| Compound | Symmetry | System | Theory | Remark | Result |
|---|---|---|---|---|---|
| trigonal In<sub>3</sub>GaN<sub>3</sub>Sb | P3m1 | ε_[0001] = +1.5%, uniaxial | GFN1-xTB (tight binding) | doubtful: this method may have relaxed the cell to another structure than the given one | E<sub>strain</sub> 1.893 meV atom⁻¹; uniaxial tensile stress (negative in compression) 2.230 GPa |
| brannerite-type ZnV<sub>2</sub>O<sub>6</sub> | C2/m | ε_[001] = +2%, uniaxial | r2SCAN | - | E<sub>strain</sub> 0.752 meV atom⁻¹; uniaxial tensile stress (negative in compression) 1.369 GPa |
| cubic SnS<sub>2</sub> | Fd-3m | strained +1.2% in shear between [001] and [110] | r2SCAN | - | E<sub>strain</sub> 0.409 meV atom⁻¹; stress in shear 0.465 GPa |
| tetragonal Mn<sub>3</sub>Fe<sub>3</sub>Co<sub>2</sub>Ni<sub>2</sub> | P4mm | under biaxial strain of -2.25% in the (001) plane, other dimensions fixed | MEAM (force field) | - | E<sub>strain</sub> 14.87 meV atom⁻¹; average in-plane stress (tensile positive) -9.631 GPa |
| Ge2Bi2Te5 | Cm | -0.8% biaxial strain in the (100) plane | PBEsol | - | E<sub>strain</sub> 1.393 meV atom⁻¹; average in-plane stress (tensile positive) -0.842 GPa |
| W4Ni | I4/m | -3% biaxial strain in the (001) plane | MEAM (force field) | doubtful: it relaxed to a cell whose proportions differ from the given one's by over 8% | E<sub>strain</sub> 40.60 meV atom⁻¹; average in-plane stress (tensile positive) -15.37 GPa |
| L12 Fe<sub>3</sub>Ga | Pm-3m | ε_[110] = -1%, uniaxial | MACE-MPA-0 (machine-learned potential) | - | E<sub>strain</sub> 0.449 meV atom⁻¹; uniaxial tensile stress (negative in compression) -1.207 GPa |
| tetragonal Co<sub>5</sub>Al<sub>4</sub> | I4/mmm | -3% biaxial strain parallel to (001) | MACE-MPA-0 (machine-learned potential) | - | E<sub>strain</sub> 14.96 meV atom⁻¹; average in-plane stress (tensile positive) -6.890 GPa |
| LaPtGa2 | Cmmm | -3% biaxial strain in the (010) plane | PET-OMat-S (machine-learned potential) | - | E<sub>strain</sub> 18.12 meV atom⁻¹; average in-plane stress (tensile positive) -4.490 GPa |
| monoclinic ZrTa<sub>2</sub>SnSe<sub>8</sub> | P2/m | ε_[010] = +2%, uniaxial | SCAN+rVV10 | doubtful: the cells may differ in a second way, such as a distortion that only some of them made, so their differences needn't come from the stated change | E<sub>strain</sub> 0.848 meV atom⁻¹; uniaxial tensile stress (negative in compression) 1.248 GPa |
| MgCdSSe | R3m | +1.5% uniaxial strain along [0001], other dimensions held | r2SCAN | - | E<sub>strain</sub> 1.622 meV atom⁻¹; uniaxial tensile stress (negative in compression) 1.336 GPa |
| rhombohedral HgZn<sub>4</sub>S<sub>2</sub>Se<sub>3</sub> | R3m | -2.4% biaxial strain parallel to (10-10) | r2SCAN | - | E<sub>strain</sub> 9.522 meV atom⁻¹; average in-plane stress (tensile positive) -2.758 GPa |